According to r²SCAN+rVV10, monoclinic Se₇Ta₂TeW₂ [#6] has a lattice constant a of 5.907 Å, a length of lattice vector b of 3.408 Å and a length of lattice vector c of 13.14 Å. According to EAM (force field), monoclinic Co₂Fe₃Pt₅ [#10] has a mean atomic volume of 13 A^3/atom. According to hybrid DFT (HSE06), NaFeSO4F [P-1] has a calculated energy of the lowest unoccupied state relative to the highest occupied state of 4.364 eV and a largest local spin magnetic moment μ_spin of 3.536 Bohr magnetons. According to DFT-PBEsol, monoclinic LaNiS₃Sc [#11] has an enthalpy of formation of -1.8 eV per atom.